{"formula": "LiHgI3", "sg": "Cmc21", "xc": "r2SCAN+rVV10", "modulus of rigidity [GPa]": 6.5, "tensile modulus [GPa]": 16.9, "transverse contraction ratio": 0.31, "calculated density [g/cm³]": 5.63, "bulk modulus (K) [GPa]": 14.5, "universal anisotropy factor AU": 2.2}
{"formula": "ZrCrSi", "sg": "#62", "xc": "r2SCAN", "modulus of rigidity [GPa]": 89.0, "tensile modulus [GPa]": 216, "transverse contraction ratio": 0.21, "calculated density [g/cm³]": 5.77, "bulk modulus (K) [GPa]": 124, "universal anisotropy factor AU": 0.73}
{"formula": "Cr3MnRh12", "sg": "P4/mmm", "xc": "r2SCAN", "modulus of rigidity [GPa]": 136, "tensile modulus [GPa]": 341, "transverse contraction ratio": 0.26, "calculated density [g/cm³]": 11, "bulk modulus (K) [GPa]": 232, "universal anisotropy factor AU": 0.47}
{"formula": "Ir2ZrAl", "sg": "#123", "xc": "r2SCAN", "modulus of rigidity [GPa]": 100, "tensile modulus [GPa]": 262, "transverse contraction ratio": 0.31, "calculated density [g/cm³]": 13.4, "bulk modulus (K) [GPa]": 226, "universal anisotropy factor AU": 0.20}
{"formula": "Sc4RhZn2Al", "sg": "#166", "xc": "r2SCAN", "modulus of rigidity [GPa]": 44.9, "tensile modulus [GPa]": 116, "transverse contraction ratio": 0.30, "calculated density [g/cm³]": 5.03, "bulk modulus (K) [GPa]": 94.6, "universal anisotropy factor AU": 1.2}
{"formula": "ErCoGa", "sg": "#62", "xc": "r2SCAN", "modulus of rigidity [GPa]": 48.3, "tensile modulus [GPa]": 122, "transverse contraction ratio": 0.26, "calculated density [g/cm³]": 9.35, "bulk modulus (K) [GPa]": 84.3, "universal anisotropy factor AU": 0.25}
{"formula": "Ba4BiI5", "sg": "#71", "xc": "r2SCAN+rVV10", "modulus of rigidity [GPa]": 9.9, "tensile modulus [GPa]": 25.3, "transverse contraction ratio": 0.28, "calculated density [g/cm³]": 4.79, "bulk modulus (K) [GPa]": 19.2, "universal anisotropy factor AU": 1.5}
{"formula": "C13H12O3", "sg": "#4", "xc": "r2SCAN+rVV10", "modulus of rigidity [GPa]": 5.9, "tensile modulus [GPa]": 15.2, "transverse contraction ratio": 0.29, "calculated density [g/cm³]": 1.38, "bulk modulus (K) [GPa]": 11.4, "universal anisotropy factor AU": 1.1}
{"formula": "barium hexaselenodiphosphate(IV)", "sg": "#14", "xc": "r2SCAN+rVV10", "modulus of rigidity [GPa]": 13.0, "tensile modulus [GPa]": 33.8, "transverse contraction ratio": 0.30, "calculated density [g/cm³]": 4.70, "bulk modulus (K) [GPa]": 27.4, "universal anisotropy factor AU": 1.6}
{"formula": "Ca2MgPt4Ga3", "sg": "#115", "xc": "r2SCAN", "modulus of rigidity [GPa]": 35.8, "tensile modulus [GPa]": 97.0, "transverse contraction ratio": 0.35, "calculated density [g/cm³]": 9.65, "bulk modulus (K) [GPa]": 110, "universal anisotropy factor AU": 0.39}
{"formula": "CrPSe4", "sg": "#2", "xc": "r2SCAN+rVV10", "modulus of rigidity [GPa]": 11.6, "tensile modulus [GPa]": 29.0, "transverse contraction ratio": 0.25, "calculated density [g/cm³]": 4.40, "bulk modulus (K) [GPa]": 14.8, "universal anisotropy factor AU": 4.2}
{"formula": "Hf3Zr3FeTe2", "sg": "#189", "xc": "r2SCAN", "modulus of rigidity [GPa]": 64.3, "tensile modulus [GPa]": 164, "transverse contraction ratio": 0.27, "calculated density [g/cm³]": 9.88, "bulk modulus (K) [GPa]": 121, "universal anisotropy factor AU": 0.29}
{"formula": "Nb3CrGa2C2", "sg": "#156", "xc": "r2SCAN", "modulus of rigidity [GPa]": 100, "tensile modulus [GPa]": 253, "transverse contraction ratio": 0.26, "calculated density [g/cm³]": 7.38, "bulk modulus (K) [GPa]": 175, "universal anisotropy factor AU": 0.19}
{"formula": "PtZnBi", "sg": "#216", "xc": "r2SCAN", "modulus of rigidity [GPa]": 22.9, "tensile modulus [GPa]": 64.2, "transverse contraction ratio": 0.40, "calculated density [g/cm³]": 12.1, "bulk modulus (K) [GPa]": 105, "universal anisotropy factor AU": 0.00}
{"formula": "Sr12Zn6Al", "sg": "#204", "xc": "r2SCAN", "modulus of rigidity [GPa]": 9.6, "tensile modulus [GPa]": 24.7, "transverse contraction ratio": 0.28, "calculated density [g/cm³]": 3.48, "bulk modulus (K) [GPa]": 18.9, "universal anisotropy factor AU": 0.11}
{"formula": "phosphosiderite (FePO4·2H2O)", "xc": "r2SCAN+U", "modulus of rigidity [GPa]": 36.1, "tensile modulus [GPa]": 91.9, "transverse contraction ratio": 0.27, "calculated density [g/cm³]": 2.73, "bulk modulus (K) [GPa]": 64.6, "universal anisotropy factor AU": 0.64, "experiment": "density = 2.74 g/cm³ (phosphosiderite)"}
{"formula": "Ca3Si4", "sg": "#71", "xc": "r2SCAN", "modulus of rigidity [GPa]": 41.8, "tensile modulus [GPa]": 102, "transverse contraction ratio": 0.22, "calculated density [g/cm³]": 2.47, "bulk modulus (K) [GPa]": 60.0, "universal anisotropy factor AU": 0.22}
{"formula": "BaRh2Ge4S6", "sg": "#61", "xc": "r2SCAN", "modulus of rigidity [GPa]": 49.5, "tensile modulus [GPa]": 123, "transverse contraction ratio": 0.24, "calculated density [g/cm³]": 5.27, "bulk modulus (K) [GPa]": 79.6, "universal anisotropy factor AU": 0.56, "experiment": "BaRh2Ge4S6 (orthorhombic): density = 5.36 g/cm³ (calculated from X-ray cell)"}
{"formula": "AgGeS2", "sg": "#31", "xc": "r2SCAN", "modulus of rigidity [GPa]": 15.3, "tensile modulus [GPa]": 41.6, "transverse contraction ratio": 0.35, "calculated density [g/cm³]": 4.67, "bulk modulus (K) [GPa]": 39.1, "universal anisotropy factor AU": 2.4}
{"formula": "K3TaSe4", "sg": "#62", "xc": "r2SCAN+rVV10", "modulus of rigidity [GPa]": 8.5, "tensile modulus [GPa]": 22.2, "transverse contraction ratio": 0.31, "calculated density [g/cm³]": 4.00, "bulk modulus (K) [GPa]": 19.0, "universal anisotropy factor AU": 0.22}
{"formula": "KGeIO6", "sg": "#149", "xc": "r2SCAN", "modulus of rigidity [GPa]": 33.4, "tensile modulus [GPa]": 85.4, "transverse contraction ratio": 0.28, "calculated density [g/cm³]": 4.19, "bulk modulus (K) [GPa]": 47.5, "universal anisotropy factor AU": 3.4}
{"formula": "ScZr5C6", "sg": "#12", "xc": "r2SCAN", "modulus of rigidity [GPa]": 153, "tensile modulus [GPa]": 371, "transverse contraction ratio": 0.22, "calculated density [g/cm³]": 6.09, "bulk modulus (K) [GPa]": 217, "universal anisotropy factor AU": 0.01}
{"formula": "CrPd4Au", "sg": "C2/m", "xc": "r2SCAN", "modulus of rigidity [GPa]": 47.0, "tensile modulus [GPa]": 129, "transverse contraction ratio": 0.37, "calculated density [g/cm³]": 12.2, "bulk modulus (K) [GPa]": 167, "universal anisotropy factor AU": 2.3}
{"formula": "Fr2TeBr4Cl2", "sg": "#139", "xc": "r2SCAN+rVV10", "modulus of rigidity [GPa]": 8.1, "tensile modulus [GPa]": 20.6, "transverse contraction ratio": 0.26, "calculated density [g/cm³]": 5.04, "bulk modulus (K) [GPa]": 14.6, "universal anisotropy factor AU": 0.40}
{"formula": "Sc2Zn2Ga", "sg": "#65", "xc": "r2SCAN", "modulus of rigidity [GPa]": 49.9, "tensile modulus [GPa]": 125, "transverse contraction ratio": 0.25, "calculated density [g/cm³]": 5.46, "bulk modulus (K) [GPa]": 83.1, "universal anisotropy factor AU": 0.31}
{"formula": "Na-ordered P2-NaCo2O4", "sg": "Pmmn", "xc": "r2SCAN+U", "modulus of rigidity [GPa]": 50.9, "tensile modulus [GPa]": 130, "transverse contraction ratio": 0.28, "calculated density [g/cm³]": 4.52, "bulk modulus (K) [GPa]": 87.5, "universal anisotropy factor AU": 5.0}
{"formula": "TiCoAs", "sg": "Pnma", "xc": "r2SCAN", "modulus of rigidity [GPa]": 103, "tensile modulus [GPa]": 263, "transverse contraction ratio": 0.27, "calculated density [g/cm³]": 7.57, "bulk modulus (K) [GPa]": 194, "universal anisotropy factor AU": 0.09}
{"formula": "OsGa2", "sg": "#70", "xc": "r2SCAN", "modulus of rigidity [GPa]": 108, "tensile modulus [GPa]": 275, "transverse contraction ratio": 0.27, "calculated density [g/cm³]": 12.9, "bulk modulus (K) [GPa]": 197, "universal anisotropy factor AU": 0.29}
{"formula": "Ca3BiAs", "sg": "#59", "xc": "r2SCAN+rVV10", "modulus of rigidity [GPa]": 26.1, "tensile modulus [GPa]": 64.7, "transverse contraction ratio": 0.24, "calculated density [g/cm³]": 4.43, "bulk modulus (K) [GPa]": 40.7, "universal anisotropy factor AU": 0.33}
{"formula": "Cr2Rh5Ir", "sg": "Amm2", "xc": "r2SCAN", "modulus of rigidity [GPa]": 118, "tensile modulus [GPa]": 305, "transverse contraction ratio": 0.29, "calculated density [g/cm³]": 12.4, "bulk modulus (K) [GPa]": 243, "universal anisotropy factor AU": 0.43}
{"formula": "ScB12C2", "sg": "Imma", "xc": "r2SCAN", "modulus of rigidity [GPa]": 247, "tensile modulus [GPa]": 554, "transverse contraction ratio": 0.12, "calculated density [g/cm³]": 3.02, "bulk modulus (K) [GPa]": 244, "universal anisotropy factor AU": 0.08}
{"formula": "BaNi2Zn", "sg": "R-3m", "xc": "r2SCAN", "modulus of rigidity [GPa]": 25.7, "tensile modulus [GPa]": 68.2, "transverse contraction ratio": 0.33, "calculated density [g/cm³]": 6.44, "bulk modulus (K) [GPa]": 63.2, "universal anisotropy factor AU": 3.4}